Cl on O's site next to F on O's site in monoclinic ZrO2 (P21/c) (charge +1, spin 1/2, on the O site with 3 Zr at a mean 2.09 Å and the O site with 3 Zr at a mean 2.09 Å, about C1 symmetry, nucleus: Zr with 7 O at 2.05 to 2.28 Å, 3.18 Å from the atom with the most spin) was studied in DD-PBE0 on HSE06 geometries (remark: not checked against measurements), where its quadrupole coupling eQVzz/h of ⁹¹Zr equals -10.1 MHz.